[MS2] Cu2ScAlO4 (R-3m, no. 166), SL with (m, n) = (1, 1): median optical transition energy = 4.924 eV
[HSE06] LaYZn2As2O2 (P4mm, no. 99), SL with (m, n) = (1, 1): median optical transition energy = 4.917 eV
[CAM-B3LYP] Zn2Cd2SeTe3 (R3m), 4 + 4 superlattice: median optical transition energy = 7.975 eV
[PBEsol0] LaAuO3 (Ama2, no. 40): median optical transition energy = 9.075 eV
[HSE06] Mg2ZnAs2 (P3m1, no. 156): median optical transition energy = 4.444 eV
[mTASK] Ge2STe (Pm, no. 6): median optical transition energy = 3.550 eV
[PBEsol] Sc2AlGaN4 (Pm, no. 6), SL with (m, n) = (2, 2): median optical transition energy = 6.124 eV
[B3LYP] Ga4Se4TeS (Pmm2, no. 25), SL with (m, n) = (2, 2): median optical transition energy = 6.423 eV